Calculated properties

Crystal, Space group, Case, Method, Remark, Result
β-Ga2O3, -, "In at the Ga position complexed with Li at the Ga position (In_Ga–Li_Ga), charge -1, spin 1/2, on the Ga site with 4 O at a mean 1.84 Å and the Ga site with 6 O at a mean 2.00 Å, about C1 symmetry, nucleus: Ga with 6 O at 1.92 to 2.07 Å, 1.98 Å from the atom with the most spin", PBEsol on HSE06 geometries, -, site spin magnetisation (Voronoi-cell integration) -0.005 electrons
HEtCp molecule adsorbed on the (100) surface of iridium, -, EtCpH: 1-ethylcyclopentadiene, RPBE//rev-vdW-DF2, the same calculation in rev-vdW-DF2 missed its lab check, E_ads (negative if bound) -1.29 eV; ΔEf [CH4(g)/H2(g) reference] 6.66 eV
wurtzite GaN, -, "Sc at the Ga position complexed with the N self-interstitial (Sc_Ga–N_i), charge +1, spin 1, about Cs symmetry, nucleus: Sc with 6 N at 2.03 to 2.64 Å, part of the defect, 2.12 Å from the atom with the most spin", DD-PBE0 on HSE06 geometries, transition-metal guests' couplings missed their lab check, ⁴⁵Sc isotropic hfc constant 21.5 MHz; axial anisotropic part b of the scandium-45 hyperfine tensor (A∥ = a + 2b) 3.15 MHz
ordered In0.25Al0.75P, #215, "Ge at the Al position (Ge_Al), chemically ordered alloy", r2SCAN meta-GGA, this charge state isn't settled, "shortest Ge–P bond length, q = 0 2.45 Å; off-center displacement of Ge (charge state 0) 0.01 Å"
Pb(HO2)3⁻ (aq), -, "trigonal pyramidal, singlet, ligand bound by 3 O, protonated at O ×3; ligand, in any protonation state: peroxide", B3LYP-D4/C-PCM with 12 explicit outer waters, -, dav(Pb–O_ligand) 2.368 Å; number of H-bonds donated to outer-shell waters 2; number of hydrogen bonds accepted from outer-sphere water molecules 9
amorphous form of InGaZnO4, -, metal atom (of those within 4 Å) whose 1s level changes most at an O vacancy (charge +2), HSE06 ΔSCF on r²SCAN geometries, not checked against measurements; a learned potential made the glass; some sites include a lasting rearrangement of the glass, 1σ spread of the In 3d core-level binding-energy shift over 24 sites where that atom is In 0.25 eV; 1σ spread of the Zn 2p core-level binding-energy shift over 36 sites where that atom is Zn 0.46 eV
"initially bare Mo(211), after adsorbing 12.4 S per nm²", -, 0.97 nm² cell, r²SCAN+rVV10, "a rebuilt layer, which a real surface needn't reach; from a provisional projection; r2SCAN+rVV10's magnetism here may be an artefact", "avg. ICOHP (Mo–Mo back bonds, intact), before modification, surface Mo binding 1 added S -2.03 eV; ICOHP_avg,after of retained Mo–Mo back bonds for surface Mo coordinated by 1 added S -1.99 eV"
YAl3N4, #8, "Au at the Al position (Au_Al), chemically ordered alloy, 2a site, 4 N neighbors, mean bond length 1.96 Å", G0W0@r²SCAN + r²SCAN relaxation energies, "spin-orbit coupling matters here, and is left out; less sure for a partly filled d or f shell; the host's gap may be too narrow; not converged with the cell's size; not checked against measurements", (-/2-) charge transition level above the VBM 1.58 eV
MgO, #225, "Ga at the Mg position complexed with a vacancy on the O sublattice (Ga_Mg–V_O), charge 0, spin 1/2, about C4v symmetry, nucleus: Mg with 5 O at 2.06 to 2.11 Å, 4.03 Å from the atom with the most spin", DD-PBE0 on HSE06 geometries, -, ²⁵Mg nuclear quadrupole coupling constant -0.02 MHz; site spin magnetisation (Voronoi-cell integration) 0.185 electrons
C, #227, "Be substitutional complexed with a Ge substitutional (Be_C–Ge_C), charge -1, spin 1/2, about C3v symmetry, nucleus: C with 3 C at 1.51 to 1.52 Å and 1 Ge at 1.80 Å, 1.8 Å from the atom with the most spin, mean of 3 alike", DD-PBE0 on HSE06 geometries, -, A_iso(¹³C) 10.4 MHz; axial component b of the carbon-13 hyperfine tensor (A∥ = a + 2b) 2.94 MHz; site spin magnetisation (Voronoi-cell integration) 0.025 electrons
AlAs, #216, "carbon on the arsenic sublattice at the Al-core 30° Shockley partial dislocation, Burgers vector 1/6⟨112⟩, line along ⟨110⟩, glide plane (111), core structure: glide set, with its core atoms paired along the line, one defect per 16.1 Å of line", r2SCAN meta-GGA, "this method missed its lab check in Si; includes the potential of a charged line, which depends on the cell", "segregation energy to the dislocation with EF at VBM + 0.69 eV, sign chosen so that positive means attraction 0.99 eV; segregation energy to the dislocation with EF at VBM + 1.4 eV, sign chosen so that positive means attraction 0.15 eV"
the aqueous cleavage of the Si-Si bond of SiF3-SiH2BH3⁻ (a cluster model of boron-doped silicon) by F⁻, -, "3 further explicit waters, etchant at 1 mol/L, associative path", DLPNO-CCSD(T)/CBS//B3LYP-D4 plus ωB97M-V/SMD solvation, "this method missed its lab check; no saddle was found, so a constrained structure stands in for it; in ωB97M-V/SMD it lies below a neighboring minimum, so is no barrier from that side; continuum solvation is poor at so high a charge", free energy of the Si–F bond-forming transition state TS1 relative to the isolated reactants at 25 °C 41.6 kJ mol⁻¹
reaction Ni(acac)2(g) + 6 HCOOH(g) → Ni(s) + 16 CO(g) + 13 H2(g), -, acac: acetylacetonate, RPBE//rev-vdW-DF2, "this method missed its lab check, putting depositions too far uphill", ZPE-uncorrected reaction energy (electronic energies only) 17.82 eV; reaction free energy at 200 °C with each gas at 1 bar -0.37 eV; reaction free energy at 300 °C with each gas at 1 bar -3.43 eV; reaction free energy at 400 °C with each gas at 1 bar -6.51 eV
a shorted capacitor of polar (Pca21) Hf0.5Zr0.5O2 (111) between Ru(0001) electrodes, -, "6 cation planes thick, ordered alloy, hcp Ru strained to fit the film, abrupt single-domain model, polarization counted from cubic fluorite, polarized from bottom to top, with one added O atom just under cation plane 3 from the bottom (by its place in the cubic fluorite), one per 45 Å², neutral cell", r²SCAN+rVV10, not checked against measurements; the defect may be spread over several sites; includes a change in the film far from the defect; includes a slide or shear of the stack; includes the electrode's rearranging, raw formation energy of an added O atom with respect to O2 at 0 K -1.86 eV
4H-SiC, #186, "Mo interstitial (Mo_i), polytype 4H, defect charge +2, total spin 1, point group close to Cs", DD-PBE0 on HSE06 geometries, the ground state is unsure, total net spin on carbon atoms 0.70 electrons; total net spin on molybdenum atoms 1.04 electrons; total net spin on silicon atoms 0.27 electrons
amorphous ternary oxide containing indium and zinc in a mole ratio of 1 to 3, -, nearest metal to an H on metal at interstitial H (charge -1), LAK ΔSCF on r²SCAN geometries, not checked against measurements; a learned potential made the glass; some sites may ionize in a larger cell; some sites aren't minima in HSE06; some sites include a lasting rearrangement of the glass; most sites probably have a lower form, 1σ spread of the Zn 2p core-level binding-energy shift over 26 sites where that atom is Zn 0.26 eV